Calculated properties

clean Co(0001), tris(acetylacetonato)ruthenium adsorbed, 1.47 nm² cell / r2SCAN+rVV10 (remark: crowded by its periodic images; the adsorbed molecule has a nearly broken bond) / shortest Ru–Co distance between the molecule and the surface (Ru in the molecule, Co in the surface): 2.48 Å / shortest C–Co distance between the molecule and the surface (C in the molecule, Co in the surface): 2.03 Å / shortest O–Co distance between the molecule and the surface (O in the molecule, Co in the surface): 1.98 Å / maximum relative elongation of the molecule's Ru–O bonds on adsorption: 74 % / net Bader charge of the adsorbed molecule: -1.50 e